Simulation summary

Formula & Space group & Method & Result \\
\hline
Hf1 In1 Mg2 & P4/mmm & HSE06 hybrid DFT & C$_{13}$ 40.02 GPa; C$_{33}$ 118.3 GPa; C$_{44}$ 58.67 GPa; ν$_H$ 0.223; polycrystalline longitudinal sound velocity 4.514 km s⁻¹; shear sound speed (polycrystalline) 2.695 km s⁻¹ \\
Al3 Cu1 Ni1 Pd1 Zr3 & P$\bar{6}$ & r2SCAN meta-GGA & D(E) averaged from about 0.2 eV below to about 0.2 eV above E$_F$ 0.541 states/eV per atom \\